Computed values

HSE06 run on CsRbNaAs in No. 186 finished: theoretical band gap E_g = 0.7 eV
HSE06 run on Li3CuF6 in R3 finished: theoretical band gap E_g = 4.1 eV
PBEsol run on zinc telluride in No. 62 finished: theoretical band gap E_g = 1.1 eV; vs lab value: ZnTe (cubic, F-43m): band gap = 2.25 eV (300 K)
HSE06 run on YSc3In2N6 in No. 38, -3.6% biaxial strain in the (001) plane, other dimensions held finished: theoretical band gap E_g = 1.6 eV